Calculated properties

We ran HSE06-D3(BJ)//r2SCAN+rVV10 on the reaction Si-H* + Si(nPr)(OMe)3 → Si-Si(nPr)(OMe)2* + MeOH (ligand exchange on a hydrogen-ended surface) on H-passivated Si(100)-(2×1), each dimer atom bonded to one H (1.18 nm² surface cell) (remark: not checked against measurements) and found that its adsorption energy before reaction, E(adsorbed) − E(separated) is -0.63 eV, its energy of the separated products relative to the separated reactants is 0.30 eV, its energy of the adsorbed products relative to the separated reactants, before desorption is -0.01 eV and its ΔE_des of the gaseous product is 0.32 eV.
When the etch step (*O)3HfF + HCl(g) → (*O)2HfClF···*OH (HCl adding across the Hf-O back bond; Hf in place of the reacting Si atom) on low-cristobalite SiO2(101) carrying 4.9 single silanol (≡Si–OH) sites per nm² (1.63 nm² surface cell) is calculated with r2SCAN+rVV10 (remark: not checked against measurements; a lower adsorbed state, with the proton already passed, may exist), the E_ads = E(surface + reactant) − E(surface) − E(reactant) is -0.51 eV.